trirutile MgSb₂O₆(100) on tetragonal TeO₂(101) was studied in r2SCAN+rVV10, where its work of separation W_sep equals 0.719 J/m^2, its minimum atom–atom distance between film and substrate equals 2.01 Å and its dipole potential step across the interface equals 0.905 eV.